Calculations on the O atom (of those within 4 Å) whose 1s level changes most at an O vacancy (charge +2) in amorphous indium gallium oxide with an atomic In:Ga ratio of 1:1 with LAK with a full core hole on r2SCAN geometries (remark: such values missed their lab check; a learned potential made the glass; some sites aren't minima in HSE06; some sites include a lasting rearrangement of the glass) yield a centroid of the O K-edge absorption (over 528 to 548 eV, with 1 eV broadening, calibrated to ZnO's measured peak, mean over the 3 sites where it's bonded to 4 In) of 538.19 eV, a centroid of the O K-edge absorption (over 528 to 548 eV, with 1 eV broadening, calibrated to ZnO's measured peak, mean over the 9 sites where it's bonded to 1 In and 2 Ga) of 538.77 eV, a shift of the onset of the O K-edge absorption (relative to the same atom without the defect, mean over 38 sites) of -0.05 eV, a shift of the onset of the O K-edge absorption (relative to the same atom without the defect, lowest of 38 sites) of -1.22 eV, a shift of the onset of the O K-edge absorption (relative to the same atom without the defect, highest of 38 sites) of 0.66 eV and a scatter (1σ) of the shift of the onset of the O K-edge absorption (over 38 sites) of 0.47 eV. With LAK with a full core hole on r2SCAN geometries, we obtain for the O atom (of those within 4 Å) whose 1s level changes most at an O vacancy (charge 0) in amorphous indium zinc oxide with an atomic In:Zn ratio of 1:5 (remark: such values missed their lab check; a learned potential made the glass; some sites may ionize in a larger cell; some sites include a lasting rearrangement of the glass) a centroid of the O K-edge absorption (over 528 to 548 eV, with 1 eV broadening, calibrated to ZnO's measured peak, mean over 24 sites) of 538.43 eV, a centroid of the O K-edge absorption (over 528 to 548 eV, with 1 eV broadening, calibrated to ZnO's measured peak, lowest of 24 sites) of 538.09 eV, a centroid of the O K-edge absorption (over 528 to 548 eV, with 1 eV broadening, calibrated to ZnO's measured peak, highest of 24 sites) of 538.92 eV, a scatter (1σ) of the centroid of the O K-edge absorption (over 24 sites) of 0.22 eV, a centroid of the O K-edge absorption (over 528 to 548 eV, with 1 eV broadening, calibrated to ZnO's measured peak, mean over the 9 sites where it's bonded to 1 In and 3 Zn) of 538.42 eV and a centroid of the O K-edge absorption (over 528 to 548 eV, with 1 eV broadening, calibrated to ZnO's measured peak, mean over the 8 sites where it's bonded to 4 Zn) of 538.49 eV.